the study of doping limits (r2SCAN+rVV10, against HSE06's band edges) run on TaMgLaCaO6 [P21] finished: p-type doping limit above the valence-band top = 2.08 eV, n-type doping limit below the conduction-band bottom = 1.19 eV
r2SCAN+rVV10 run on Mn12Dy2P7 [P-6] finished: volume = 13.9 Å³ per atom
r2SCAN+U run on Ba8Ca8CrMo7F56 [P1] finished: volume = 15.0 Å³ per atom
a learned potential (on structures that it relaxed and DFT didn't) run on HfLi2TeO6 [R3], ion: O, by: vacancy, directions: 3 finished: migration barrier for O by vacancies in all three directions, by a learned potential = 1.72 eV
r2SCAN meta-GGA run on Ca16Ge15O48C [P-1], (-111)-oriented surface finished: surface energy = 0.96 J/m²
r2SCAN meta-GGA run on Ir2Co13 [P-1], C_i finished: binding energy of one added C atom = -1.45 eV, volume that one added C atom takes up = 3.7 Å³, change of the cell's net moment with one C atom added = -2.83 μB
r2SCAN meta-GGA run on antiperovskite Sc3InN [Pm-3m], interstitial Co finished: binding energy of one added Co atom = -2.57 eV, volume that one added Co atom takes up = 13.8 Å³, change of the cell's net moment with one Co atom added = 0.00 μB
r2SCAN+rVV10 run on Sb2Se2S [Pnma] finished: shear modulus = 16 GPa, Young's modulus = 41 GPa